First-principles data

Calculations on the (11-20) surface of RaCa$_{2}$As$_{2}$ in P-3m1 (12.2 Å film) with HISS+SOC yield an ionization energy of 4.02 eV.
Calculations on Al$_{2}$Ga$_{4}$Te$_{3}$S$_{3}$ in Cm with SCAN+rVV10 yield a mean electron effective mass of 0.30 m_e.
Calculations on Ba$_{3}$In$_{2}$As$_{4}$ in C2/m with PBEsol yield a volume of 30.3 Å³/atom.
With EAM (force field), we obtain for the (010) surface of PdAuAg$_{4}$ in C2/m (4.1 Å film) a surface energy of 1.10 J/m2.
With PBEsol, we obtain for Hf$_{2}$ZrC$_{2}$N in P-3m1 a density of states within about 0.2 eV of the Fermi level of 0.165 states/eV per atom.
Calculations on the (001) surface of β-CsBiS$_{2}$ (7.2 Å film) with PBEsol+D3(BJ) yield an electron affinity of 2.31 eV.
With MACE-MPA-0 (machine-learned potential), we obtain for neutral Cu$_{\mathrm{i}}$ in NbCuSe$_{2}$ in P6$_{3}$mc (32-atom cell, from the pure elements) a formation energy of 0.75 eV.
With LDA, we obtain for the (010) surface of IrNi$_{5}$ in Amm2 (7.6 Å film) (remark: doubtful: it includes the strain energy of another functional's geometry) a surface energy of 3.32 J/m2.
With HSE03, we obtain for the (110) surface of Ti$_{4}$IrCu in P4/mmm (6.4 Å film) (remark: doubtful: it includes the strain energy of another functional's geometry) a surface energy of 2.26 J/m2.
With PBEsol, we obtain for BaTa$_{4}$O$_{6}$ in P4/mmm a density of states within about 0.4 eV of the Fermi level of 0.205 states/eV per atom.
With M06-SX, we obtain for Cs2CuMnI5Cl in Fmm2 a net magnetic moment of 0.40 μB/atom.
Calculations on the (001) surface of lithium oxide in P4$_{2}$/mnm (12.2 Å film) with HISS yield an ionization energy of 6.38 eV.
Calculations on neutral V$_{\mathrm{In}}$ (site 1 of 4) in RhIn$_{5}$ in Pmma (24-atom cell, Rh-rich) with r2SCAN+SOC (remark: doubtful: it includes the strain energy of another functional's geometry) yield a formation energy of 0.79 eV.
With PBEsol, we obtain for Cd$_{\mathrm{Hg}}$ in Rb$_{2}$NaHgF$_{6}$ in Fm-3m (1 in 4) a substitution energy of -2.02 eV.
With PBEsol, we obtain for a (11-20)-oriented film of RbNaTlBi (about 11 Å thick (on the ordered crystal's own axes)) a lattice constant a of 6.962 Å, a lattice constant b of 9.146 Å, a mean distance to the nearest neighbour of 3.238 Å and a height between the outermost atoms of 8.411 Å.
Calculations on Au$_{\mathrm{Cu}}$ in Ni$_{2}$CuBi$_{4}$ in P2$_{1}$/m (1 in 4) with PBEsol yield a lattice constant a of 3.919 Å, a lattice constant b of 12.60 Å, a lattice constant c of 6.717 Å, a mean distance from the doped site to its 2 nearest neighbours of 2.518 Å and a change in volume per atom of 1.243 %.